Simulation summary

formula & space group & method & remark & ΔE$_{mix}$ vs. P42/mnm BeO and P42/mnm BeTe [meV per atom] \\
\hline
Be4Te3O & Amm2 & PBEsol & doubtful: the cell and its end members may not have kept one structure & 380.6 \\
Be$_{4}$TeO$_{3}$ & Amm2, No. 38 & PBEsol & doubtful: the cell and its end members may not have kept one structure & 589.0 \\